Simulation summary

Task: estimate the GGA-PBEsol result for TiNbSn2As2 (P4mm, #99) (+4.5% equibiaxial strain in (001)).
Answer: V/N 20.7 Å³/atom

Task: estimate the r²SCAN result for TaMn4Au (F-43m, #216) (remark: doubtful).
Answer: V/N 15.3 Å³/atom

Task: estimate the HSE result for Sn4BiAs2 (P1, #1).
Answer: V/N 31.4 Å³/atom

Q: What does PET-OMAD-S (machine-learned potential) give for Zr2Nb2Ge3 (C2/m, #12)?
A: The V/N is 18.0 Å³/atom.

Q: What does r²SCAN give for CoCuIn (I4mm, #107) (external pressure of 12 GPa)?
A: The V/N is 12.9 Å³/atom.

Q: What does TM give for Pt2CuZn (Fm-3m, #225)?
A: The V/N is 13.5 Å³/atom.

Q: What does MACE-MPA-0 (machine-learned potential) give for Ru2CoAl4 (P4/mmm, #123)?
A: The V/N is 14.3 Å³/atom.

Task: estimate the r²SCAN result for SnC9Si2 (P-4m2, #115).
Answer: V/N 8.7 Å³/atom